Simulation summary

Within HSE, the C_O–Si_Hf center in monoclinic hafnium oxide (P2₁/c) (charge +1, spin 1/2, on the O site with 4 Hf at a mean 2.20 Å, about C1 symmetry, nucleus: Hf with 7 O at 2.02 to 2.30 Å, 3.19 Å from the atom with the most spin) (remark: this charge is never the stable one; the isotropic part lacks core polarization) is found to have an isotropic hyperfine coupling constant of ¹⁷⁷Hf of 14.7 MHz and a ¹⁷⁷Hf dipolar HFC A_dip (A∥ = A_iso + 2A_dip) of 1.10 MHz.